Relaxed structures from a DFT study of the etch step ClF3(g) → ClF (near the surface, with no covalent bond to it) + F (on 1 Hf and 1 O) + F (on 2 Hf) (ClF3 breaking its Cl-F bond) on bare monoclinic HfO2(001)

They can include metastable forms and reference structures, such as a clean host or a free molecule. Learned potentials proposed many of the starting structures, and made any amorphous part.

A slab (ClF3Hf32O64), relaxed in r2SCAN+rVV10 with the first 24 atoms held:
100
Lattice="10.179 0 0 0 10.3684 0 0 0 27.5" pbc="T T F"
O 4.043 3.686 6
O 9.132 3.686 6
O 4.043 8.87 6
O 9.132 8.87 6
O 1.29 1.035 6.263
O 6.38 1.035 6.263
O 1.29 6.219 6.263
O 6.38 6.219 6.263
Hf 2.806 4.949 6.895
Hf 7.896 4.949 6.895
Hf 2.806 10.133 6.895
Hf 7.896 10.133 6.895
Hf 0.106 2.399 7.099
Hf 5.196 2.399 7.099
Hf 0.106 7.583 7.099
Hf 5.196 7.583 7.099
O 1.55 3.67 7.667
O 6.64 3.67 7.667
O 1.55 8.854 7.667
O 6.64 8.854 7.667
O 3.633 1.3 7.998
O 8.723 1.3 7.998
O 3.633 6.484 7.998
O 8.723 6.484 7.998
O 3.926 3.971 8.584
O 9.019 3.963 8.588
O 3.923 9.145 8.596
O 9.015 9.154 8.592
O 0.874 1.596 8.983
O 5.967 1.598 8.981
O 0.881 6.773 8.984
O 5.957 6.789 8.997
Hf 2.466 2.814 9.464
Hf 7.56 2.81 9.47
Hf 2.462 7.996 9.478
Hf 7.553 7.999 9.465
Hf 4.757 0.23 9.81
Hf 9.829 0.245 9.818
Hf 4.741 5.418 9.825
Hf 9.838 5.413 9.818
O 1.213 4.153 10.312
O 6.332 4.191 10.275
O 1.219 9.354 10.293
O 6.324 9.354 10.296
O 3.201 1.305 10.705
O 8.289 1.317 10.718
O 8.284 6.505 10.724
O 3.175 6.49 10.754
O 3.589 3.853 11.161
O 8.697 3.869 11.198
O 3.578 9.015 11.216
O 8.67 9.047 11.204
O 5.571 1.001 11.628
O 0.466 6.205 11.645
O 0.484 1.034 11.652
O 5.515 6.166 11.684
Hf 7.133 4.942 12.108
Hf 2.072 4.974 12.107
Hf 2.053 10.132 12.099
Hf 7.13 10.134 12.118
Hf 4.32 2.367 12.432
Hf 9.372 7.54 12.445
Hf 9.485 2.432 12.486
Hf 4.287 7.532 12.528
O 5.928 3.562 12.906
O 5.874 8.778 12.945
O 0.854 3.672 13.029
O 0.768 8.805 12.959
O 2.906 1.176 13.297
O 7.975 1.273 13.327
O 7.89 6.435 13.334
O 2.795 6.388 13.446
O 3.255 3.83 13.806
O 8.25 3.918 13.872
O 3.11 9.055 13.92
O 8.209 9.118 13.922
O 5.24 1.521 14.259
O 0.169 1.63 14.32
O 0.078 6.734 14.26
O 5.176 6.721 14.341
Hf 6.782 2.691 14.746
Hf 1.487 8.047 14.774
Hf 6.617 8.025 14.845
Hf 3.931 0.264 15.005
Hf 9.1 0.282 14.995
Hf 1.594 2.961 14.965
Hf 4.116 5.172 15.047
Hf 8.971 5.474 15.053
O 5.688 4.136 15.606
O 0.426 9.424 15.641
O 0.188 4.183 15.712
O 5.427 9.369 15.684
O 2.674 1.474 15.897
O 7.85 1.46 15.939
O 7.761 6.766 15.952
O 3.015 6.959 16.064
F 2.795 4.267 16.3
F 0.834 6.979 16.865
Cl 2.417 6.808 17.642
F 1.433 6.623 19.06
